Computed values

(101)-oriented anatase-phase TiO2 with HF adsorbed on its previously bare surface at an areal density of 3.4 nm⁻², 1.16 nm² cell by r²SCAN+rVV10 (remark: a rebuilt layer, which a real surface needn't reach; from a provisional projection) => ⟨ICOHP⟩ of intact Ti–O back bonds, before modification, surface Ti sites taking up 1 added F -4.44 eV, average Ti-O back-bond ICOHP after surface modification (unbroken bonds, surface Ti with 1 added F) -4.03 eV
amorphous Al2O3 with 7.2 OH per nm², carrying the product of Mo(cht)(CO)3 → Mo(cht)(CO)2* + CO, reaction Mo(cht)(CO)2* + H2 → MoH(CO)2(cht·H)*, 1.11 nm² cell by ωB97M-V//r²SCAN+rVV10 (remark: not checked against measurements; a higher saddle may lie on the way; one patch of a glass that a learned potential made; the slab has a lower form) => activation energy from the adsorbed state 1.48 eV, apparent activation energy relative to the separated reactants 1.32 eV
amorphous indium gallium zinc oxide with an atomic ratio of In:Ga:Zn = 1:4:1, Ga atom (neighbours O at 1.89, 1.91, 1.92, 1.94 and 2.20 Å; nearest metal Ga at 3.00 Å; 2.07 Å from the defect) at an O vacancy (charge +2; the missing O was bonded to 1 In and 2 Ga; nearest metals Ga at 2.1 Å, Ga at 2.3 Å, Ga at 2.5 Å, In at 2.9 Å and Ga at 2.9 Å) by r²SCAN (remark: not checked against measurements; a learned potential made the glass; without the cell's charged background, about 0.2 eV higher per unit of positive charge; with the core hole its sign may differ) => Ga 1s binding energy shift without final-state effects, relative to the Ga average in the defect-free film 0.85 eV, initial-state Ga 1s core-level binding energy shift relative to the same atom in the defect-free structure 0.82 eV
reduced-density amorphous InGaZnO4 (ρ = 5.24 g cm⁻³), Zn atom (bonded to 3 O; to 4 O without the defect; 2.25 Å from the defect) at an O vacancy (charge +2; the missing O was bonded to 1 In, 1 Ga and 1 Zn; nearest metals Zn at 2.2 Å, Ga at 3.0 Å, Zn at 3.4 Å, In at 3.4 Å and Zn at 3.4 Å) by HSE06 on r²SCAN geometries (remark: such values missed their lab check; a learned potential made the glass; the structure isn't a minimum in HSE06; includes a lasting rearrangement of the glass) => C_Q (e²qQ/h) of ⁶⁷Zn 55.4 MHz
TS1 (aqueous Si–O cleavage by OH⁻, Si(OH)3-OSi(OH)3 cluster model of SiO2), 4 further explicit waters, etchant at 1 mol/L, associative path; at this point: Si-O forms and 2 H transfers by B3LYP-D4/C-PCM => internuclear distance of the scissile Si–O bond to the leaving group 1.641 Å, magnitude of the imaginary vibrational frequency 199 cm⁻¹, Si-O distance (forming bond) 2.139 Å, angle θ between the incipient bond and the bond to the leaving group (LG) 86 °
splitting of Al(CH2CHCH2)(CH3)2* into Al(CH2CHCH2)(CH3)* + CH3* on the mixed aluminum/iridium-terminated IrAl(110) surface by harmonic transition-state theory on optB88-vdW//rev-vdW-DF2 (remark: the same calculation in rev-vdW-DF2 missed its lab check on barriers; close to its periodic image, so may depend on the cell's size) => log10 of the forward rate coefficient in s⁻¹ at 200 °C 9.4, log10 of the forward rate coefficient in s⁻¹ at 300 °C 10.1, log10 of the forward rate coefficient in s⁻¹ at 400 °C 10.6, log10 of the backward rate constant in site⁻¹ s⁻¹ at 300 °C and unit coverages 7.3, log10 of the probability of reaction per surface impingement from the gas at 300 °C 0.0
clean (100) surface of TiN, WF6 adsorbed on a full inhibitor layer of acetylacetone (enol) (bound by Hacac → C5H7O2* + ½ H2; 3.4 per nm²), less one molecule per cell,, 1.78 nm² cell by transition-state theory on optB88-vdW//r²SCAN+rVV10 (remark: not checked against measurements; it binds more strongly between the inhibitors; its electronic state is in doubt; the adsorbed precursor is ionized, so this holds only at about one per cell; with estimated vibrations) => Arrhenius activation energy of molecular desorption at 400 °C 1.08 eV, log10(k_des/s⁻¹) for molecular desorption at 250 °C 5.0, log10(k_des/s⁻¹) for molecular desorption at 400 °C 7.4, log10(k_des/s⁻¹) for molecular desorption at 550 °C 8.8
CH3CHCHC(CH3)O on Co/Si-terminated CoSi2(110) by optB88-vdW//rev-vdW-DF2 (remark: the same calculation in rev-vdW-DF2 missed its lab check on binding energies) => adsorption free energy in the harmonic approximation at 200 °C and 10 Pa -0.67 eV, adsorption free energy in the harmonic approximation at 300 °C and 10 Pa -0.35 eV, adsorption free energy in the harmonic approximation at 400 °C and 10 Pa -0.04 eV
AlH2(CH3)_ad → AlH(CH3)_ad + H_ad on Al-terminated γ-TiAl (110) by harmonic transition-state theory on optB88-vdW//rev-vdW-DF2 (remark: the same calculation in rev-vdW-DF2 missed its lab check on barriers) => log10 of the forward rate coefficient in s⁻¹ at 200 °C 12.3, log10 of the forward rate coefficient in s⁻¹ at 300 °C 12.3, log10 of the forward rate coefficient in s⁻¹ at 400 °C 12.3, log10 of the backward rate constant in site⁻¹ s⁻¹ at 300 °C and unit coverages 8.9, log10 of the probability of reaction per surface impingement from the gas at 300 °C 0.0
wurtzite Al0.67Sc0.33N with 4.17% Ti on the cation sublattice and 4.17% C on the anion sublattice, stress-free, one quasi-random Al30Sc16Ti2C2N46 cell, uniform polarization reversal through the layered hexagonal structure by PBEsol (remark: not checked against measurements) => polarization switching barrier 42.8 meV per formula unit, energy difference between the reversed and initial states at fixed dopant positions 8.7 meV per formula unit, Ps along c (ΔP/2) 102.3 μC/cm2
Pt [Fm-3m, cubic], B interstitial defect, most stable site, B next to 6 Pt by r²SCAN (remark: run without spin, though r2SCAN would give the crystal moments) => QTAIM atomic charge q(B) 0.65 e, B Bader volume 4.5 Å3
BuSH adsorbed on bare W(110), coverage 0.88 per nm², reacted: split into C4H9S (on W) and H (on W), 1 S-H bond opened by rev-vdW-DF2 (remark: the same calculation in r2SCAN+rVV10 missed its lab check; other products may be lower) => ΔE_ads, reactive, from the gas phase (exothermic < 0) -3.43 eV